crystal, symmetry, system, method, remark, result
Au-Cu-Al compound Au₂CuAl, P4/mmm, -, LAK, -, enthalpy of formation -0.16 eV atom⁻¹
Zr4HfRu, P4/mmm, -, PBEsol, without LO-TO splitting, highest Γ-point phonon frequency 221 cm^-1
V-Pt compound V₅Pt, Cmmm, -, PBEsol, -, mean atomic volume 13.2 A^3/atom
CsLiGeF₆, P312, +1.5% biaxial strain in the (0001) plane, HSE06, -, out-of-plane strain normal to (0001) -0.944 %